First-principles data

With r2SCAN, we obtain for InP (F4̄3m) (relaxed [100] tensile loading at a fixed hydrostatic pressure of 4 GPa, with the pressurized crystal as the stress and strain reference) a separation of the indium–phosphorus neighbours most extended by the load at 12.5% applied tensile strain of 2.556 Å, a separation of the indium–phosphorus neighbours most extended by the load at 15% applied tensile strain of 2.569 Å, a separation of the indium–phosphorus neighbours most extended by the load at 17.5% applied tensile strain of 2.583 Å, a separation of the indium–phosphorus neighbours most extended by the load at 20% applied tensile strain of 2.599 Å, a separation of the indium–phosphorus neighbours most extended by the load at 22.5% applied tensile strain of 2.616 Å and a separation of the indium–phosphorus neighbours most extended by the load at 25% applied tensile strain of 2.634 Å.